Computed values

dimerized silicon (100)-(2×1) with one Si–H bond per dimer atom, reaction Si-H* + GaEt3 → Si-GaEt2* + C2H6 (ligand exchange on a hydrogen-ended surface), 1.18 nm² supercell
functional: transition-state theory on HSE06-D3(BJ)//r2SCAN+rVV10 with a ωB97M-V cluster correction
remark: not checked against measurements
log10(k/s⁻¹) from the adsorbed state at 100 °C: -3.6
log10(k/s⁻¹) from the adsorbed state at 200 °C: -0.1
log10(k/s⁻¹) from the adsorbed state at 300 °C: 2.1
log10(k/s⁻¹) from the adsorbed state at 400 °C: 3.7

H-passivated Ge(001)-(2×1), reaction H* + H* → H2(g) (recombinative desorption) at neighbouring atoms of two dimers in one row (Ge-H and Ge-H), 2.56 nm² surface cell
functional: transition-state theory on HSE06-D3(BJ)//r2SCAN+rVV10 with a ωB97M-V cluster correction
remark: r2SCAN+rVV10 missed its lab check on barriers
log10 k (k in s⁻¹) at 300 °C: -5.9
log10 k (k in s⁻¹) at 400 °C: -3.1
log10 k (k in s⁻¹) at 500 °C: -1.0

(101) surface of α-cristobalite SiO2 at a coverage of 4.9 NH2 nm⁻², reaction N-H* + InMe3 → N-InMe2* + CH4 (first ligand exchange), 1.63 nm² supercell
functional: transition-state theory on HSE06-D3(BJ)//r2SCAN+rVV10 with a ωB97M-V cluster correction
remark: r2SCAN+rVV10 missed its lab check on barriers; the surface is metastable, as it has a lower form
log10(k/s⁻¹) from the adsorbed state at 100 °C: -6.2
log10(k/s⁻¹) from the adsorbed state at 200 °C: -2.2
log10(k/s⁻¹) from the adsorbed state at 300 °C: 0.4
log10(k/s⁻¹) from the adsorbed state at 400 °C: 2.3

clean Si(001)-(2×1) surface, reaction SiHCl3(g) → SiCl3* + H* (dissociative adsorption; SiCl3 goes to the Ge atom and H to the Si atom) at the two atoms of one dimer (bare Si and bare Ge), 2.36 nm² surface cell
functional: transition-state theory on rev-vdW-DF2//r2SCAN+rVV10
remark: r2SCAN+rVV10 missed its lab check on barriers
log10(k/s⁻¹) from the adsorbed state at 800 °C: 9.8
log10(k/s⁻¹) from the adsorbed state at 1000 °C: 10.1